1. (101)-oriented α-cristobalite SiO2 with a single-silanol surface concentration of 4.9 × 10¹⁴ cm⁻², C atom (in a molecule with no bond to the surface; bonded to 3 H and C; one of 6 alike) of intact adsorbed SiH2(NHtBu)2, coverage = 0.61/nm2: HSE06 ΔSCF on r2SCAN+rVV10 geometries (remark: its lab check passed, but had no case like this) E_B(C 1s) (adsorbate-free surface E_vac = 0, calibrated to one experimental line) 290.42 eV
2. Al vacancy defect on the CsCl-type NiAl(211) surface terminated by both Al and Ni atoms, unreconstructed surface: RPBE (remark: the same calculation in r2SCAN missed its lab check on pure metals' adatoms) E_m (∥ [01-1]) 1.24 eV, Q_∥ (E_f + E_m) for diffusion parallel to [01-1], stoichiometric crystal at 300 °C 1.75 eV
3. I⁺ fragment ion production via e⁻ + IrI(CO)2 → Ir(CO)2 + I⁺ + 2e⁻ in the gas phase: PBE0-D3(BJ)//ωB97X-D3(BJ) (remark: not checked against measurements; includes a large, rough spin-orbit shift) thermochemical reaction threshold ΔE(0 K) 13.27 eV
4. CH3CN_ads on nickel (111): rev-vdW-DF2 (remark: this method missed its lab check) E_ads (negative if bound) -1.59 eV, formation energy referenced to gas-phase CH4, NH3 and H2 1.82 eV
5. two-atom system of uncharged Xe and Ba in free space, lowest-energy electronic solution found, head-on encounter, energy as E_CM: scalar-relativistic PBE0 (remark: not checked against measurements) internuclear separation at closest approach for E = 1000 eV 0.755 Å, internuclear separation at closest approach for E = 3000 eV 0.539 Å
6. 4H-SiC(000-1):H surface, neutral P atom on C's site, lateral cell size 0.98 nm²: HSE06-D3(BJ)//r2SCAN+rVV10 (remark: r2SCAN+rVV10 missed its lab check; a state is metallic, and so sensitive to the k-mesh; its electronic state is in doubt) segregation energy from the fifth atomic layer to the top atomic layer (negative if favourable) -0.68 eV, segregation energy from the fifth atomic layer to the third atomic layer (negative if favourable) -0.16 eV, segregation energy from the fifth atomic layer to the top atomic layer, with that site's H gone to the gas as ½ H2 (negative if favourable) -2.56 eV
7. amorphous Al2O3 with 7.2 F per nm², surface Al atom (bonded to 6 O; 5.5 Å below the adsorbate-free surface's top heavy atom) beside reacted XeF2 (split into Xe (with no bond to the surface) and 2 × F (on Al)), coverage 0.90 per nm²: r2SCAN ΔSCF on r2SCAN+rVV10 geometries (remark: its lab check passed, but had no case like this; one small patch, and a learned potential made the glass; the surface is metastable, as it has a lower form; its calibration, in a metal, may not carry over; other products may be lower) E_B(Al 2p3/2) (adsorbate-free surface E_vac = 0, calibrated to one experimental line) 80.89 eV
8. am-InGaZnO4, Zn atom (bonded to 4 O; 3.50 Å from the defect) at an O vacancy holding one H (charge -1; as H on metal; the missing O was bonded to 2 In and 2 Zn; nearest metals Zn at 1.6 Å, Zn at 2.2 Å, In at 2.3 Å, In at 2.6 Å and Zn at 3.1 Å): DFT-r2SCAN (remark: such values missed their lab check; a learned potential made the glass; it may ionize in a larger cell; metals trap two of the electrons, and in HSE06 such forms are almost never as stable as charge +1; includes a lasting rearrangement of the glass) C_Q (e²qQ/h) of ⁶⁷Zn 14.3 MHz, quadrupolar asymmetry 0.81